Calculations on orthorhombic Ga$_3$PAs$_2$(100) surface in Imm2 (8.0 Å thick film) with r2SCAN+D3(BJ)-ATM yield an electron affinity of 3.9 eV.
Calculations on a freestanding sheet of GeBiAsSe$_4$ with r2SCAN+rVV10 (remark: doubtful) yield an electron affinity of 4.8 eV.
With rVV10, we obtain for a sheet of ZrSSe in Cm (1 layer) an electron affinity of 5.3 eV.
With DFT (PBE), we obtain for a sheet of WSSe in R3m (3 layers) (remark: doubtful) an electron affinity of 5.1 eV.
With DFT (r2SCAN), we obtain for a freestanding sheet of orthorhombic BSb in Fmm2 (3 monolayers) (remark: doubtful: the cells may differ in a second way, such as a distortion that only some of them made, so their differences needn't come from the stated change) an electron affinity of 4.8 eV.
Calculations on orthorhombic ordered Ge$_{0.5}$Si$_{0.5}$O$_2$(100) surface in Cmmm (6.1 Å thick film) with DFT (PBE) yield an electron affinity of 5.1 eV.
With DFT (PBEsol), we obtain for trigonal ordered Mg$_{0.5}$Cd$_{0.5}$Se(11$\bar{2}$0) surface in P3m1 (6.5 Å thick film) an electron affinity of 3.9 eV.
With DFT-LDA, we obtain for a sheet of In2S3 in R-3m (2 layers) an electron affinity of 6.1 eV.
With DFT-LDA, we obtain for orthorhombic Na$_5$LiC$_6$(010) surface in Imm2 (18.2 Å thick film) an electron affinity of 1.8 eV.
With PBE+D3(BJ), we obtain for rhombohedral Be$_2$Cd$_2$HgTe$_5$(11$\bar{2}$0) surface in R3m (6.4 Å thick film) an electron affinity of 3.8 eV.
With HSE03, we obtain for a freestanding sheet of ordered GaTe$_{0.5}$Se$_{0.5}$ (remark: doubtful) an electron affinity of 4.2 eV.
With WC, we obtain for rhombohedral ordered Cs$_{0.5}$Rb$_{0.5}$H(11$\bar{2}$0) surface in R$\bar{3}$m (11.0 Å thick film) an electron affinity of 1.0 eV.